{"formula": "VSn2", "sg": "P6422", "case": "(0001) surface, 7.3 Å film", "xc": "DFT (PBEsol)", "D(E) averaged from about 0.2 eV below to about 0.2 eV above E_F [states/eV per atom]": 1.163, "degree of spin polarisation around E_F [%]": 38.26, "maximum local spin moment [μ_B]": 2.159}